Within r2SCAN+rVV10, the etch step (*N)2TiF2 + HF(g) → (*N)TiF3 + *NH (HF breaking the Ti-N back bond; once the site has reacted with 1 HF; Ti in place of the reacting Si atom; the site also has a dative bond to *NH2) on β-phase Si₃N₄ (0001) surface functionalized with NH₂ at 6.0 groups/nm² and NH at 6.0 groups/nm² (supercell cross-section 1.50 nm²) (remark: not checked against measurements) is found to have a pre-reaction adsorption energy (negative = favorable) of -0.89 eV.
The reaction O-W(NtBu)2(NMe2)* + H → O-W(NtBu)2* + HNMe2 (ligand's removal by a hydrogen atom; following O-H* + W(NtBu)2(NMe2)2 → O-W(NtBu)2(NMe2)* + HNMe2; the grafted W is bonded to one O of the surface) on α-cristobalite SiO2(101) with 4.9 single silanols per nm² (1.63 nm² cell) was studied in HSE06-D3(BJ)//r2SCAN+rVV10 (remark: not checked against measurements; the surface has already gained unpaired spins), where its adsorption energy prior to reaction (negative values indicate binding) equals -0.73 eV.
The reaction MeOH → OMe* + H* (dissociative adsorption) on InP(110) clean surface (periodic surface cell, 1.47 nm²) was studied in HSE06-D3(BJ)//r2SCAN+rVV10 (remark: not checked against measurements), where its adsorption energy prior to reaction, negative for binding equals -0.99 eV and its reaction energy relative to the separated reactants equals -0.41 eV.
The ligand transfer F* + SiHCl(CH3)2 → Cl* + SiHF(CH3)2, which hands Cl to a top Li atom (originally bonded to 5 F) on LiF(100) (1.18 nm^2 surface supercell) was studied in HSE06-D3(BJ)//r2SCAN+rVV10 (remark: not checked against measurements), where its pre-reaction adsorption energy, negative for a bound state equals -0.57 eV, its reaction energy before product desorption, relative to the separated reactants equals 0.24 eV and its reaction energy from the separated reactants to the separated products, in the surface's lowest form found equals -0.20 eV.
Within HSE06-D3(BJ)//r2SCAN+rVV10, the etch step (*Ge)GeBr3 + HCl(g) → *GeH + GeBr3Cl(g) (HCl breaking the last Ge-Ge back bond; once the site has reacted with 2 Br2) on Ge(100)(2×1) with two Br atoms per dimer (one on each Ge) (supercell cross-section 1.28 nm²) (remark: not checked against measurements; includes the strain of a crowded layer) is found to have a pre-reaction adsorption energy (negative = favorable) of -0.21 eV.
The reaction O-Ti(NMe2)3* + O3 → O-Ti(NMe2)2(NMeCH2-OOOH)* (oxidant's insertion; following O-H* + Ti(NMe2)4 → O-Ti(NMe2)3* + HNMe2; the grafted Ti is bonded to one O of the surface) on hydroxylated anatase TiO2(001), with 4.7 terminal OH per nm² (1.28 nm² cell) was studied in HSE06-D3(BJ)//r2SCAN+rVV10 (remark: not checked against measurements; an electron probably moves on adsorption; the starting surface has a lower form; the surface has already gained unpaired spins), where its adsorption energy prior to reaction, negative for binding equals -0.90 eV.
The ligand transfer F* + AlCl(CH3)2 → CH3* + AlFCl(CH3), which hands CH3 to the added Zn atom (originally bonded to 5 F) on ZnF2(110) with one added ZnF2 unit (1.65 nm² cell) was studied in ωB97M-V//r2SCAN+rVV10 (remark: not checked against measurements), where its pre-reaction adsorption energy, negative for a bound state equals -2.28 eV.
Within RPBE//r2SCAN+rVV10, the reaction SiCl4(g) → SiCl3* + Cl* (dissociative adsorption; SiCl3 goes to the Ge atom and Cl to the Sn atom) at neighbouring atoms of two dimers in one row (bare Ge and bare Sn) on H-terminated Ge(001)-(2×1) except at the reaction site (periodic surface cell, 2.56 nm²) (remark: not checked against measurements) is found to have an adsorption energy prior to reaction, negative for binding of 0.38 eV and a reaction energy relative to the separated reactants of -0.60 eV.
The reaction O-SiHCl2* + H2O → O-SiHCl(OH)* + HCl (co-reactant's ligand exchange; following O-H* + SiHCl3 → O-SiHCl2* + HCl; the grafted Si is bonded to one O of the surface) on hydroxylated Al₂O₃(0001) of the α phase, with 15.3 bridging OH groups per nm² (slab area 1.37 nm² per cell) was studied in HSE06-D3(BJ)//r2SCAN+rVV10 (remark: not checked against measurements), where its adsorption energy prior to reaction (negative values indicate binding) equals -0.65 eV, its reaction energy after byproduct desorption, relative to the separated reactants equals -0.07 eV, its reaction energy at the best site found, after byproduct desorption and relative to the separated reactants equals -0.21 eV, its ΔE (separated reactants → adsorbed products, before desorption) equals -0.31 eV and its ΔE_des (gaseous product) equals 0.25 eV.
The reaction SiF4(g) → SiF3* + F* (dissociative adsorption) at two neighbouring top atoms (bare C and bare C) on otherwise H-covered 4H-SiC(000-1) (0.98 nm² cell) was studied in HSE06-D3(BJ)//r2SCAN+rVV10 (remark: not checked against measurements), where its adsorption energy prior to reaction, negative for binding equals -0.36 eV and its reaction energy relative to the separated reactants equals -2.10 eV.
The reaction S-H* + WF6 → S-WF5* + HF (first ligand exchange) on zinc-blende ZnS(110), with one H2S for each top Zn, a third of them split into SH and H (1.22 nm² cell) was studied in rev-vdW-DF2//r2SCAN+rVV10 (remark: not checked against measurements; the reference surface relaxed to a lower form), where its adsorption energy prior to reaction, negative for binding equals -0.15 eV, its net reaction energy including product desorption, from separated reactants to separated products equals 0.08 eV, its reaction energy ΔE, separated reactants → adsorbed products (before desorption) equals -0.23 eV and its energy required to desorb the gaseous product equals 0.31 eV.
The reaction SiH4(g) → SiH3* + H* (dissociative adsorption; SiH3 goes to the In atom and H to the N atom) at two top atoms that face each other across a trough (bare In and bare N) on clean InN (101̄0) (periodic surface cell, 1.61 nm²) was studied in RPBE//r2SCAN+rVV10 (remark: not checked against measurements), where its adsorption energy prior to reaction, negative for binding equals 0.07 eV and its reaction energy relative to the separated reactants, product at the best site found equals -1.18 eV.
Within rev-vdW-DF2//r2SCAN+rVV10, the reaction ZnEt2 → ZnEt* + Et* (dissociative adsorption) on Al(111) surface, no adsorbates or surface termination groups (periodic surface cell, 1.10 nm²) (remark: not checked against measurements) is found to have an adsorption energy prior to reaction, negative for binding of -0.61 eV and a reaction energy relative to the separated reactants of -1.08 eV.
The reaction O-H* + SiH3(NiPr2) → O-SiH3* + HNiPr2 (first ligand exchange) on hydroxylated ZnO(101̄0) (wurtzite) with 3.0 terminal OH, 3.0 bridging OH and 3.0 H₂O per square nanometre (periodic surface cell, 1.34 nm²) was studied in r2SCAN+rVV10 (remark: not checked against measurements), where its adsorption energy prior to reaction, negative for binding equals -0.71 eV, its net reaction energy including product desorption, from separated reactants to separated products equals -0.23 eV, its E(separated products, best site found) − E(separated reactants) equals -0.76 eV, its reaction energy ΔE, separated reactants → adsorbed products (before desorption) equals -0.99 eV and its energy required to desorb the gaseous product equals 0.75 eV.
The reaction Si-H* + VO(OiPr)3 → Si-VO(OiPr)2* + iPrOH (ligand exchange on a hydrogen-ended surface) on Si(100)-(2×1), with one H on each dimer atom (1.18 nm² cell) was studied in r2SCAN+rVV10 (remark: not checked against measurements), where its adsorption energy prior to reaction, negative for binding equals -0.66 eV, its net reaction energy including product desorption, from separated reactants to separated products equals 0.64 eV, its E(separated products, best site found) − E(separated reactants) equals 0.49 eV, its reaction energy ΔE, separated reactants → adsorbed products (before desorption) equals 0.33 eV and its energy required to desorb the gaseous product equals 0.31 eV.
Within rev-vdW-DF2//r2SCAN+rVV10, the ligand transfer F* + Ga(CH3)3 → CH3* + GaF(CH3)2, which hands CH3 to a top La atom (originally bonded to 9 F) on LaF₃(0001) (1.33 nm^2 surface supercell) (remark: not checked against measurements) is found to have a pre-reaction adsorption energy, negative for a bound state of -0.78 eV and a reaction energy before product desorption, relative to the separated reactants of 0.80 eV.